Computed values

crystal	system	functional	remark	log10 of the equilibrium fractional coverage by the intact molecule, ignoring reactions (250 °C)
OH-terminated amorphous SiO2 (4.1 OH nm⁻²)	tetrakis(tert-butoxo)hafnium adsorbed on a full inhibitor layer of butylphosphonic acid (bound by BuPO3H2 + OH* → PC4H10O3* + H2O; 3.4 per nm²), less one molecule per cell,, 1.45 nm² cell, gas at 10 Pa	transition-state theory on rev-vdW-DF2//r²SCAN+rVV10	not checked against measurements; one patch of a glass that a learned potential made; the slab has a lower form; with estimated vibrations	-14.2
bare W(110) slab	aniline adsorbed, 1.13 nm² cell, gas at 10 Pa	transition-state theory on r²SCAN+rVV10	-	0.0
bare Ru(0001)	tricarbonyl(trimethylenemethane)ruthenium adsorbed on a full inhibitor layer of pivalic acid (bound by tBuCOOH → C5H9O2* + ½ H2; 3.8 per nm²), less one molecule per cell,, 1.57 nm² cell, gas at 10 Pa	transition-state theory on rev-vdW-DF2//r²SCAN+rVV10	not checked against measurements; it binds more strongly between the inhibitors; with estimated vibrations	-10.3
OH-terminated amorphous HfO2 (6.7 OH nm⁻²)	tricarbonyl(trimethylenemethane)ruthenium adsorbed on a full inhibitor layer of butylphosphonic acid (bound by BuPO3H2 + OH* → PC4H10O3* + H2O; 3.3 per nm²), 1.19 nm² cell, gas at 10 Pa	transition-state theory on ωB97M-V//r²SCAN+rVV10	not checked against measurements; one patch of a glass that a learned potential made; with estimated vibrations	-8.3
clean TiN(100)	tricarbonyl(2,3-dimethylbutadiene)ruthenium adsorbed on a full inhibitor layer of ethanol (bound by EtOH → C2H5O* + ½ H2; 6.7 per nm²), 1.78 nm² cell, gas at 10 Pa	transition-state theory on optB88-vdW//r²SCAN+rVV10	not checked against measurements; with estimated vibrations	-9.7
a-Si3N4 slab terminated by NH2 (4.3 nm⁻²) and NH (4.3 nm⁻²)	(1,3-cyclohexadiene)(p-cymene)ruthenium adsorbed on a full inhibitor layer of acetic acid (bound by AcOH + NH2* → C2H3O2* + NH3; 4.3 per nm²), less one molecule per cell,, 1.16 nm² cell, gas at 10 Pa	transition-state theory on rev-vdW-DF2//r²SCAN+rVV10	not checked against measurements; one patch of a glass that a learned potential made; the slab has a lower form; with estimated vibrations	-7.5
bare Mo(110) slab	bis(tert-butylimido)bis(dimethylamido)molybdenum adsorbed on a full inhibitor layer of pyridine (bound by pyridine → C5H4N* + ½ H2; 4.6 per nm²), 1.54 nm² cell, gas at 10 Pa	transition-state theory on optB88-vdW//r²SCAN+rVV10	not checked against measurements; with estimated vibrations	-7.2
OH-terminated amorphous Al2O3 (7.2 OH nm⁻²)	HCOOH adsorbed, 1.11 nm² cell, gas at 10 Pa	transition-state theory on rev-vdW-DF2//r²SCAN+rVV10	not checked against measurements; includes a surface proton's move; one patch of a glass that a learned potential made; the slab has a lower form	-2.6
Cl-terminated Si0.5Ge0.5(100)-(2×1) (one Cl per dimer atom)	AsH3 adsorbed, 1.22 nm² cell, gas at 10 Pa	transition-state theory on ωB97M-V//r²SCAN+rVV10	not checked against measurements; one random arrangement of the alloy	-8.8